[r²SCAN ΔSCF] reduced-density amorphous InGaZnO₄ (ρ = 5.53 g cm⁻³), O atom (of a hydroxyl; neighbours Ga at 1.94 Å (which has 4 O), Zn at 2.00 Å (4 O), In at 2.34 Å (5 O); H at 1.005 Å; 1.0 Å from the defect) at an O vacancy holding two H (charge +2; as one H on metal and a hydroxyl; the missing O was bonded to 2 In and 1 Zn; nearest metals In at 2.1 Å, In at 2.1 Å, Zn at 2.6 Å, Zn at 3.6 Å and Zn at 3.6 Å) (remark: a learned potential made the glass; without the cell's charged background, about 0.2 eV higher per unit of positive charge): XPS chemical shift ΔE_b of the O 1s level relative to its mean in the defect-free film = 2.36 eV